According to PW6B95-D3(BJ)//ωB97X-D3(BJ), TiBr4 + SiH2Cl2 → Ti(SiHCl2)Br3 + HBr (silylation, gas phase) (remark: not checked against measurements) has a heat of reaction ΔH at 298 K of 153.6 kJ/mol.